1. reaction Rh(C2H4)2(acac)* → Rh(C2H4)2* + acac* on Rh(211) precovered with 7.9 NH per nm², 1.78 nm² cell, acac: acetylacetonate: harmonic transition-state theory on optB88-vdW//rev-vdW-DF2 (remark: the same calculation in rev-vdW-DF2 missed its lab check on clean surfaces' barriers; may be too fast, as any rise to the separated fragments isn't counted) log10 of the forward rate constant in s⁻¹ at 200 °C -6.4, log10 of the forward rate constant in s⁻¹ at 300 °C -3.0, log10 of the forward rate constant in s⁻¹ at 400 °C -0.7, common logarithm of the reaction probability per surface collision from the gas phase at 300 °C, layer blocking not included -9.0
2. cleavage of CH3CH2CH2CH* into CH3CH2CH2C* and H* on the Al/Cu-terminated (101) surface of θ-phase CuAl2: harmonic transition-state theory on RPBE//rev-vdW-DF2 log10 of the forward rate constant in s⁻¹ at 200 °C 1.1, log10 of the forward rate constant in s⁻¹ at 300 °C 3.1, log10 of the forward rate constant in s⁻¹ at 400 °C 4.6, log10 of the reverse rate constant in s⁻¹ at 300 °C, per site at unit coverages 6.4
3. the reaction Ni(acac)2* → Ni(acac)* + acac* on Al/Ni-terminated NiAl(110) precovered with 4.9 C2H5 per nm², 1.64 nm² cell, acac: acetylacetonate: harmonic transition-state theory on RPBE//rev-vdW-DF2 (remark: the layer rearranges into a higher form than its reference, and a lower one may exist; getting through the layer probably has a higher barrier; DFT didn't follow the whole path; may be too fast, as any rise to the separated fragments isn't counted; the reactant is unbound in this method, so this means little) log10 of the forward rate constant in s⁻¹ at 200 °C -14.7, log10 of the forward rate constant in s⁻¹ at 300 °C -10.1, log10 of the forward rate constant in s⁻¹ at 400 °C -6.8
4. the reaction Mo(cyclo[CCHCHCHCHCH])(C6H6)* → Mo(C6H6)* + cyclo[CCHCHCHCHCH]* on Mo(110): harmonic transition-state theory on rev-vdW-DF2 (remark: this method missed its lab check on barriers; an adsorbate's ring lies on the surface, and has nearly left its metal; the saddle has no imaginary mode on a rigid slab) log10 of the forward rate constant in s⁻¹ at 200 °C 3.0, log10 of the forward rate constant in s⁻¹ at 300 °C 4.8, log10 of the forward rate constant in s⁻¹ at 400 °C 6.0, log10 of the reverse rate constant in s⁻¹ at 300 °C, per site at unit coverages 7.8
5. the reaction SiHCl3* → SiCl3* + H* on Si-terminated NbSi2(10-12) precovered with 5.2 I per nm², 1.53 nm² cell: harmonic transition-state theory on r2SCAN+rVV10//rev-vdW-DF2 (remark: the same calculation in rev-vdW-DF2 missed its lab check on clean surfaces' barriers; the surface itself rearranges; may be too fast, as any rise to the separated fragments isn't counted) log10 of the forward rate constant in s⁻¹ at 200 °C 2.0, log10 of the forward rate constant in s⁻¹ at 300 °C 3.8, log10 of the forward rate constant in s⁻¹ at 400 °C 5.0
6. reaction Ir(hfac)(CO)2* + O* → Ir(CF3C(O)CC(CF3)O)(CO)2* + OH* on Ir(111) precovered with 5.0 O per nm², 1.61 nm² cell, hfac: hexafluoroacetylacetonate: harmonic transition-state theory on RPBE//rev-vdW-DF2 (remark: may be too fast, as any rise to the separated fragments isn't counted) log₁₀(k_1/s⁻¹), forward step, per site with θ = 1 for each adsorbed reactant, T = 200 °C -15.4, log₁₀(k_1/s⁻¹), forward step, per site with θ = 1 for each adsorbed reactant, T = 300 °C -10.6, log₁₀(k_1/s⁻¹), forward step, per site with θ = 1 for each adsorbed reactant, T = 400 °C -7.2
7. the reaction WOCl4* → WOCl3* + Cl* on Si-terminated tetragonal WSi2(112) precovered with 3.2 N(CH3)2 per nm², 1.24 nm² cell: harmonic transition-state theory on optB88-vdW//rev-vdW-DF2 (remark: the same calculation in rev-vdW-DF2 missed its lab check on clean surfaces' barriers; the layer rearranges into a higher form than its reference, and a lower one may exist; may be too fast, as any rise to the separated fragments isn't counted) log10 of the forward rate constant in s⁻¹ at 200 °C 1.9, log10 of the forward rate constant in s⁻¹ at 300 °C 3.8, log10 of the forward rate constant in s⁻¹ at 400 °C 5.1
8. decomposition of adsorbed SiHBr2 to adsorbed SiHBr and adsorbed Br on the silicon-terminated (10-11) face of hexagonal MoSi2: harmonic transition-state theory on r2SCAN+rVV10//rev-vdW-DF2 (remark: the same calculation in rev-vdW-DF2 missed its lab check on barriers; the surface itself rearranges; a bond is so stretched that an adsorbate may be little more than its pieces; the path may not begin at the reactant's pose) log10 of the forward rate constant in s⁻¹ at 200 °C 9.8, log10 of the forward rate constant in s⁻¹ at 300 °C 10.2, log10 of the forward rate constant in s⁻¹ at 400 °C 10.6
9. surface step ZrI4* + SiI3* → ZrI3* + SiI4* at the Si-terminated (021) surface of ZrSi2 (axes c < a < b): harmonic transition-state theory on RPBE//rev-vdW-DF2 (remark: a lower path, on which other bonds change too, may exist; the barrier may be far too high, as the top wasn't joined to the reactant; no saddle, as the path falls straight to the products; further bonds break past the saddle) log₁₀(k_1/s⁻¹), forward step, per site with θ = 1 for each adsorbed reactant, T = 200 °C 4.5, log₁₀(k_1/s⁻¹), forward step, per site with θ = 1 for each adsorbed reactant, T = 300 °C 5.9, log₁₀(k_1/s⁻¹), forward step, per site with θ = 1 for each adsorbed reactant, T = 400 °C 6.9, log10 of the reverse rate constant in s⁻¹ at 300 °C, per site at unit coverages 10.8
10. dmbd (2,3-dimethylbutadiene) H-loss step Ru(dmbd)(CO)3* → Ru(CH3C(CH)C(CH2)CH3)(CO)3* + H* on Ru(0001) precovered with 7.5 NH per nm², 1.59 nm² cell, dmbd: 2,3-dimethylbutadiene: harmonic transition-state theory on optB88-vdW//rev-vdW-DF2 (remark: the same calculation in rev-vdW-DF2 missed its lab check on clean surfaces' barriers; a ligand is bound by another atom than usual; the layer has a lower arrangement that the search missed; may be too fast, as any rise to the separated fragments isn't counted) log10 of the forward rate constant in s⁻¹ at 200 °C 4.6, log10 of the forward rate constant in s⁻¹ at 300 °C 6.2, log10 of the forward rate constant in s⁻¹ at 400 °C 7.4
11. MoBr4(a) → MoBr3(a) + Br(a) on Si-terminated Mo3Si(110) predosed to a coverage of 14.8 H atoms/nm², periodic surface cell of 1.35 square nanometres: harmonic transition-state theory on rev-vdW-DF2 (remark: this method missed its lab check on clean surfaces' barriers; the layer rearranges into a higher form than its reference, and a lower one may exist; an adsorbed state may be short-lived; may be too fast, as any rise to the separated fragments isn't counted) log10 of the forward rate constant in s⁻¹ at 200 °C 9.3, log10 of the forward rate constant in s⁻¹ at 300 °C 9.9, log10 of the forward rate constant in s⁻¹ at 400 °C 10.3
12. CH3CHCH2* dissociation to CH3CHCH* + H* on the RuAl(110) surface exposing both Al and Ru: harmonic transition-state theory on optB88-vdW//rev-vdW-DF2 (remark: the same calculation in rev-vdW-DF2 missed its lab check on barriers) log10 of the forward rate constant in s⁻¹ at 200 °C 11.1, log10 of the forward rate constant in s⁻¹ at 300 °C 11.5, log10 of the forward rate constant in s⁻¹ at 400 °C 11.7, log10 of the reverse rate constant in s⁻¹ at 300 °C, per site at unit coverages 9.0, log10 of the reactive sticking coefficient at 300 °C 0.0
13. conversion of adsorbed H2O and adsorbed fluorine into adsorbed HF and adsorbed OH on Pt(111): harmonic transition-state theory on optB88-vdW//rev-vdW-DF2 (remark: the same calculation in rev-vdW-DF2 missed its lab check on barriers; a lower minimum lies just before the saddle; the saddle is mainly another motion than the bond's breaking) log₁₀(k_1/s⁻¹), forward step, per site with θ = 1 for each adsorbed reactant, T = 200 °C 12.6, log₁₀(k_1/s⁻¹), forward step, per site with θ = 1 for each adsorbed reactant, T = 300 °C 12.4, log₁₀(k_1/s⁻¹), forward step, per site with θ = 1 for each adsorbed reactant, T = 400 °C 12.1
14. reaction CoH(PF3)4* → CoH(PF3)3* + PF3* on the Co/Si termination of CoSi(100) precovered by Cl at 6.4 per nm², periodic surface cell of 1.56 square nanometres: harmonic transition-state theory on rev-vdW-DF2 (remark: this method missed its lab check on clean surfaces' barriers; may be too fast, as any rise to the separated fragments isn't counted) log10 of the forward rate constant in s⁻¹ at 200 °C -1.3, log10 of the forward rate constant in s⁻¹ at 300 °C 1.1, log10 of the forward rate constant in s⁻¹ at 400 °C 2.9, common logarithm of the reaction probability per surface collision from the gas phase at 300 °C, layer blocking not included -12.7
15. elementary step Mo(OH)Cl4* + * → MoOCl4* + H* on Mo5Si3(110) with Si termination: harmonic transition-state theory on optB88-vdW//rev-vdW-DF2 (remark: the same calculation in rev-vdW-DF2 missed its lab check on barriers) log10 of the forward rate constant in s⁻¹ at 200 °C 5.7, log10 of the forward rate constant in s⁻¹ at 300 °C 7.0, log10 of the forward rate constant in s⁻¹ at 400 °C 7.9, log10 of the reverse rate constant in s⁻¹ at 300 °C, per site at unit coverages 4.4
16. splitting of surface-bound Hf(CH3O)(CH3) into surface-bound Hf(CH3) and CH3O on the Si-terminated (210) face of HfSi (b shortest, a longest): harmonic transition-state theory on optB88-vdW//rev-vdW-DF2 (remark: the same calculation in rev-vdW-DF2 missed its lab check on barriers) log10 of the forward rate constant in s⁻¹ at 200 °C -3.1, log10 of the forward rate constant in s⁻¹ at 300 °C -0.3, log10 of the forward rate constant in s⁻¹ at 400 °C 1.7, log10 of the reverse rate constant in s⁻¹ at 300 °C, per site at unit coverages 8.0
17. SiCl4(ads) → SiCl3(ads) + Cl(ads) on Si-terminated PtSi(011), axes b < a < c, at an F precoverage of 5.1 nm⁻², periodic surface cell of 1.58 square nanometres: harmonic transition-state theory on rev-vdW-DF2 (remark: this method missed its lab check on clean surfaces' barriers; the surface itself rearranges; the layer rearranges into a higher form than its reference, and a lower one may exist; may be too fast, as any rise to the separated fragments isn't counted) log10 of the forward rate constant in s⁻¹ at 200 °C -8.3, log10 of the forward rate constant in s⁻¹ at 300 °C -4.7, log10 of the forward rate constant in s⁻¹ at 400 °C -2.2, common logarithm of the reaction probability per surface collision from the gas phase at 300 °C, layer blocking not included -17.8
18. reaction COOH* → CO* + OH* on Al/Cu-terminated η2-CuAl(001) (axes b < c < a): harmonic transition-state theory on RPBE//rev-vdW-DF2 log10 of the forward rate constant in s⁻¹ at 200 °C 5.5, log10 of the forward rate constant in s⁻¹ at 300 °C 6.9, log10 of the forward rate constant in s⁻¹ at 400 °C 7.9, log10 of the reverse rate constant in s⁻¹ at 300 °C, per site at unit coverages 2.8
19. CH3F* dissociation to CH3* + F* on the Ti5Si3(0001) surface exposing both Si and Ti: harmonic transition-state theory on RPBE//rev-vdW-DF2 (remark: the program warned about an electronic state) log10 of the forward rate constant in s⁻¹ at 200 °C 7.3, log10 of the forward rate constant in s⁻¹ at 300 °C 8.3, log10 of the forward rate constant in s⁻¹ at 400 °C 9.1, log10 of the reverse rate constant in s⁻¹ at 300 °C, per site at unit coverages -19.9, log10 of the reactive sticking coefficient at 300 °C -6.1
20. surface reaction Ti(CH3CH(CH3)O)4(a) → Ti(CH3CH(CH3)O)3(a) + CH3CH(CH3)O(a) on Si-terminated C54-TiSi2(111) with a preadsorbed Cl density of 7.7 nm⁻², periodic surface cell of 1.82 square nanometres: harmonic transition-state theory on r2SCAN+rVV10//rev-vdW-DF2 (remark: the same calculation in rev-vdW-DF2 missed its lab check on clean surfaces' barriers; the surface itself rearranges; an adsorbed state may be short-lived; the layer rearranges into a higher form than its reference, and a lower one may exist; may include a further rebuilding of the surface; may be too fast, as any rise to the separated fragments isn't counted) log10 of the forward rate constant in s⁻¹ at 200 °C -2.2, log10 of the forward rate constant in s⁻¹ at 300 °C -0.5, log10 of the forward rate constant in s⁻¹ at 400 °C 0.6
21. reaction NiCp2* → Ni(cyclo[CCHCHCHCH])(Cp)* + H* on Ni/Si-terminated NiSi(111) precovered with 5.2 Cl per nm², periodic surface cell of 1.54 square nanometres: harmonic transition-state theory on rev-vdW-DF2 (remark: this method missed its lab check on clean surfaces' barriers; the layer rearranges into a higher form than its reference, and a lower one may exist; the search may have missed a lower arrangement of the layer; may be too fast, as any rise to the separated fragments isn't counted) log10 of the forward rate constant in s⁻¹ at 200 °C 3.2, log10 of the forward rate constant in s⁻¹ at 300 °C 5.0, log10 of the forward rate constant in s⁻¹ at 400 °C 6.4